Calculated properties

With r2SCAN on r2SCAN+rVV10 geometries, we obtain for an O atom (in O2; bonded to O, and to C of the surface) of reacted O2 (turned into CH3O2 (with CH3 from the slab, on Si)) on amorphous SiO$_2$ with 4.1 Si-CH$_3$ groups/nm² (at a coverage of 0.69/nm²) (remark: one small patch, and a learned potential made the glass; other products may be lower; less sure, as electrons probably drifted into a level that the hole pulls down) a Bader charge of O with the core hole (hole charge included) of -0.33 e and a screening electrons gained by the adsorbate with the core hole (Bader count, which overstates charge transfer) of 0.42.